First-principles data

amorphous Al2O3 with 7.2 OH per nm², reaction O-H* + MoOCl4 → O-MoOCl3* + HCl at a full inhibitor layer of acetylacetone (enol) (bound by Hacac + OH* → C5H7O2* + H2O; 3.6 per nm²), less one molecule per cell,, 1.11 nm² cell, gas at 10 Pa | transition-state theory on rev-vdW-DF2//r2SCAN+rVV10 (remark: not checked against measurements; from a constrained structure, not a true saddle; one patch of a glass that a learned potential made; the slab has a lower form; with estimated vibrations) | log10 of the net rate per site in s⁻¹, ignoring competing reactions (250 °C) 2.6 | log10 of the net rate per site in s⁻¹, ignoring competing reactions (400 °C) 1.9 | log10 of the net rate per site in s⁻¹, ignoring competing reactions (550 °C) 1.5
the gas-phase ion-pair formation e⁻ + SnH3(OSiMe3) → SnH2(OSiMe3)⁺ (rearranged) + H⁻ + e⁻ | ωB97M-V//ωB97X-D3(BJ) (remark: not checked against measurements) | thermochemical threshold energy at 0 K 8.75 eV
reaction Fe(CO)2(NO)2(g) + e⁻ → Fe(CO)(NO)2⁻(g) + CO⁺(g) + e⁻ | PBE0-D3(BJ)//ωB97X-D3(BJ) (remark: not checked against measurements) | thermochemical threshold energy at 0 K 13.60 eV
H2O2 adsorbed on AlN(0001) with NH2 on 3/4 of the top Al atoms and NH3 on the remaining 1/4, non-dissociative adsorption, θ = 1.00 nm⁻² | r2SCAN+rVV10 (remark: the slab has an unscreened polarization field) | net Bader charge on the adsorbate -0.07 e | vacuum level shift on adsorption 0.50 eV
indium gallium zinc oxide (InGaZnO4) (P2/m), In monovacancy, Ga and Zn ordered in rows, charge -2, spin 1/2, on the In site with 6 O at a mean 2.19 Å, about Cs symmetry, nucleus: Ga with 5 O at 1.87 to 2.17 Å, 4.8 Å from the atom with the most spin, mean of 2 alike | DD-PBE0 on HSE06 geometries | quadrupole coupling eQVzz/h of ⁶⁹Ga 8.55 MHz | net spin on the atom (in its Voronoi cell) 0.000 electrons
gaseous IrCp(CO)(PH3), name: carbonyl(cyclopentadienyl)(phosphine)iridium | binary-encounter-Bethe (BEB) theory on Hartree-Fock orbitals with an ωB97M-V threshold (remark: not checked against measurements; Hartree-Fock's electronic state may differ from DFT's) | total electron-impact ionization cross section at 50 eV 22.5 Å² | total electron-impact ionization cross section at 70 eV 23.7 Å² | total electron-impact ionization cross section at 100 eV 23.1 Å² | total electron-impact ionization cross section at 200 eV 18.5 Å² | total electron-impact ionization cross section at 500 eV 10.9 Å² | total electron-impact ionization cross section at 1000 eV 6.62 Å²
β-phase Si3N4(0001) with surface densities of 6.0 nm⁻² for fluorine and 6.0 nm⁻² for NH, reaction Si* + F* + Si(CH3)3(OCH3)(g) → Si(OCH3)* + SiF(CH3)3(g) at a top Si atom (originally bonded to 3 N and 1 F), surface unit cell of 1.50 nm² | RPBE//r2SCAN+rVV10 (remark: not checked against measurements) | reaction energy of the ligand's uptake 0.06 eV
reaction Ru(acac)2(CO)2* → Ru(CH3C(O)CC(CH3)O)(acac)(CO)2* + H* on Al-terminated RuAl(100) precovered with 1.9 acac per nm², 1.61 nm² cell, acac: acetylacetonate | rev-vdW-DF2 (remark: this method missed its lab check on clean surfaces' barriers; the barrier may be too high, as the path starts above the reactants' lowest state; the clean surface was searched harder than the layer) | energy of the transition state less that on the clean surface, both relative to the gas 0.88 eV
amorphous In-Zn-O with In:Zn = 1:1, O atom (bonded to 1 In and 3 Zn; 2.49 Å from the defect) at interstitial H (charge +1; as a hydroxyl; nearest metals Zn at 2.5 Å, In at 2.6 Å, In at 2.6 Å, Zn at 2.6 Å and Zn at 2.9 Å) | r2SCAN (remark: not checked against measurements; a learned potential made the glass; includes a lasting rearrangement of the glass; without the cell's charged background, about 0.2 eV higher per unit of positive charge; with the core hole its sign may differ) | initial-state O 1s binding-energy shift (relative to its element's mean in the defect-free film) 0.02 eV | initial-state O 1s binding-energy shift (relative to the same atom without the defect) -0.24 eV
SiCl2N(CH3)2 adsorbed on Ru/Si-terminated CsCl-type RuSi(110) | rev-vdW-DF2 | net Bader charge on the adsorbate -0.02 e | work function change on adsorption (one adsorbate per 0.97 nm²) -0.16 eV | highest harmonic wavenumber of the adsorbate 3034 cm-1
H/Si(110), reaction SnH4(g) + H* → SnH3* + H2(g) (exchange with a surface group; the molecule's Sn atom gives one of its own H atoms to the leaving group, and takes the surface's) at a surface Si atom, surface cell area 1.25 nm² | RPBE//r2SCAN+rVV10 (remark: not checked against measurements) | adsorption energy before reaction (negative if bound) 0.10 eV | reaction energy (from the separated reactants to the separated products) -0.06 eV | reaction energy (from the separated reactants to the adsorbed products, before desorption) -0.05 eV | desorption energy of the gaseous product -0.01 eV
LuNiBC (P4/nmm), DFT-r2SCAN optimised crystal structure | HSE06 | ballistic conductance per area (across the (001) plane) 0.326 ×10¹⁵ S/m² | ballistic conductance per area (across the (100) plane) 0.304 ×10¹⁵ S/m² | ballistic conductance per area (across the (110) plane) 0.328 ×10¹⁵ S/m² | ballistic conductance per area (across the (101) plane) 0.312 ×10¹⁵ S/m² | ballistic conductance per area (across the (111) plane) 0.329 ×10¹⁵ S/m²
amorphous In-Zn oxide (In:Zn = 1:3), Zn atom (neighbours O at 1.92, 1.93 and 2.02 Å; H at 1.60 Å; nearest metal Zn at 2.64 Å; 1.6 Å from the defect) at an O vacancy holding two H (charge +2; as one H on metal and a hydroxyl; the missing O was bonded to 2 In and 2 Zn; nearest metals Zn at 1.8 Å, Zn at 2.3 Å, In at 2.5 Å, In at 2.6 Å and Zn at 2.8 Å) | LAK on r2SCAN geometries (remark: such values missed their lab check; a learned potential made the glass) | quadrupole coupling C_Q of ⁶⁷Zn 15.2 MHz | field-gradient asymmetry η 0.70
single Cd atom on Se-deficient freestanding monolayer 1T-PtSe2, one Se atom removed from the top surface, at the saddle point for penetration through the sheet | r2SCAN+rVV10 | deformation energy of the sheet 4.85 eV
amorphous SiO2 film surface with an areal OH density of 4.1/nm², MoO2Cl2 adsorbed on a full inhibitor layer of 1,3-dimethylimidazol-2-ylidene (bound by IMe + H* → C5H9N2*; 0.7 per nm²), 1.45 nm² supercell, gas pressure 10 Pa | transition-state theory on optB88-vdW//r2SCAN+rVV10 (remark: not checked against measurements; one patch of a glass that a learned potential made; the slab has a lower form; with estimated vibrations) | log10 of the equilibrium fractional coverage by the intact molecule, ignoring reactions (400 °C) -2.8
CH3NH adsorbed on Hf/N-terminated HfN(100) | rev-vdW-DF2 (remark: the program warned about an electronic state) | net Bader charge on the adsorbate -0.67 e | work function change on adsorption (one adsorbate per 1.03 nm²) -0.03 eV | highest harmonic wavenumber of the adsorbate 3336 cm-1
oxygen vacancy in amorphous In–Zn–O (In:Zn = 1:2), sample #2 (156 atoms), Fermi level at the CBM, relative to ½O2 | DD-PBE0 (remark: a learned potential made the glass; not checked against measurements; corrected for the glass's own relaxation) | formation energy at the most stable site (charge +2) 2.15 eV | formation energy at the most stable site (charge 0) 2.30 eV
amorphous InGaZnO_x (In/Ga/Zn molar ratio 1/4/1), Ga atom (bonded to 4 O; 3.56 Å from the defect) at interstitial H (charge -1; as a hydroxyl; nearest metals Ga at 2.4 Å, Ga at 2.4 Å, Ga at 2.5 Å, In at 2.7 Å and In at 2.9 Å) | r2SCAN (remark: such values missed their lab check; a learned potential made the glass; metals trap two of the electrons, and in HSE06 such forms are almost never as stable as charge +1; includes a lasting rearrangement of the glass) | quadrupole coupling C_Q of ⁷¹Ga 22.3 MHz | field-gradient asymmetry η 0.47
stepped (0001) surface of 4H-SiC (bilayer step height), all other surface sites capped by H, reaction Al(CH3)3(g) → Al(CH3)2* + CH3* (dissociative adsorption; Al(CH3)2 goes to the C atom and CH3 to the Si atom) at an atom of a step's edge and the lower terrace's nearest (bare C and bare Si), surface cell area 2.62 nm² | r2SCAN+rVV10 | length of the new Al-C bond in the product 2.02 Å | length of the new C-Si bond in the product 1.89 Å
bare GaN(10-10), C atom (in C2H5O; bonded to 3 H and C) of reacted EtOH (split into C2H5O (on Ga) and H (on N)), coverage 1.01 per nm² | r2SCAN ΔSCF on r2SCAN+rVV10 geometries (remark: its lab check passed, but had no case like this; other products may be lower) | core-level C 1s binding energy (from the vacuum level of the adsorbate-free surface, calibrated to one measured line) 289.42 eV
bare Ru(0001), band of the C-H stretch of CH2 bonded to C and three Ru (the lower in wavenumber of 2 such; one mode per cell) at the reacting site before the step Et* + H* → C2H6 (earlier: C2H6 dissociates at a bond to H), 1.0 nm² cell | rev-vdW-DF2 (remark: such values missed their lab check in r2SCAN+rVV10) | harmonic wavenumber 2243 cm-1
HfSiO4 (I41/amd), Si on Hf's site, charge +1, spin 1/2, about C1 symmetry | PBEsol on HSE06 geometries (remark: a lower, rearranged state exists) | net spin on all the Hf atoms -0.01 electrons | net spin on all the O atoms 1.02 electrons | net spin on all the Si atoms -0.01 electrons
cyclo[C(CH3)(SiI)CHCHCHCH] adsorbed on Si-terminated ZrSi2(021) (axes c < a < b) | r2SCAN+rVV10//rev-vdW-DF2 (remark: the same calculation in rev-vdW-DF2 missed its lab check) | formation energy (against CH4(g), SiH4(g), HI(g) and H2(g)) 5.10 eV
interstitial Pt inside the layer in free-standing monolayer 2H-MoS2 | r2SCAN+rVV10+SOC (remark: the same atoms are lower as another defect; such values missed their lab check) | transition level above valence band (0/-1) 1.67 eV | transition level below conduction band (0/-1) 0.05 eV | transition level relative to the vacuum level (0/-1) -4.45 eV